First-principles data

r²SCAN+D3(BJ)-ATM gives BeHgS$_2$ (space group Cm, monoclinic) (under biaxial strain of -0.75% in the (001) plane) a relative permittivity ε$_r$ (electronic contribution, averaged over directions) of 6.747 and a directionally averaged long-wavelength refractive index of 2.598.